Computed values

Calculations on the reaction O-SiH2(NEt2)* + NH2 → O-SiH2(NEtCHMe)* + NH3 (hydrogen abstraction by a radical; following O-H* + SiH2(NEt2)2 → O-SiH2(NEt2)* + HNEt2; the grafted Si is bonded to one O of the surface) on α-cristobalite SiO2(101) with a single-silanol surface concentration of 4.9 × 10¹⁴ cm⁻² (1.63 nm² cell) with HSE06-D3(BJ)//r2SCAN+rVV10 with a ωB97M-V cluster correction (remark: not checked against measurements) yield an adsorption energy before reaction (negative if bound) of -0.39 eV. Calculations on the reaction Si-H* + Al(OMe)3 → Si-Al(OMe)2* + MeOH (ligand exchange on a hydrogen-ended surface) on Si(100)-(2×1), with one H on each dimer atom (1.18 nm² cell) with rev-vdW-DF2//r2SCAN+rVV10 (remark: not checked against measurements) yield an adsorption energy before reaction (negative if bound) of -0.59 eV, a reaction energy (from the separated reactants to the separated products) of 0.53 eV, a reaction energy (from the separated reactants to the adsorbed products, before desorption) of -0.57 eV and a desorption energy of the gaseous product of 1.10 eV. Calculations on the etch step (*N)SnF3 + HCl(g) → *NH + SnClF3(g) (HCl breaking the last Sn-N back bond; once the site has reacted with 2 HF; Sn in place of the reacting Si atom; the site also has a dative bond to *NH; the site also has a dative bond to *NH2) on β-Si3N4(0001) with 6.0 NH2 and 6.0 NH per nm² (1.50 nm² cell) with r2SCAN+rVV10 (remark: not checked against measurements; a proton is already shared or passed in the adsorbed state) yield an adsorption energy before reaction (negative if bound) of -1.07 eV. Calculations on the etch step (*Ge)(*GeH)2Ge(NH2) + H2O(g) → (*Ge)(*GeH)Ge(NH2)(OH) + *GeH2 (H2O breaking the Ge-Ge chain bond) on hydrogen-terminated germanium (110) with one Ge-H bond per top-layer atom (1.36 nm² cell) with rev-vdW-DF2//r2SCAN+rVV10 (remark: not checked against measurements) yield an adsorption energy before reaction (negative if bound) of -0.35 eV and a reaction energy (from the separated reactants to the product) of 1.04 eV.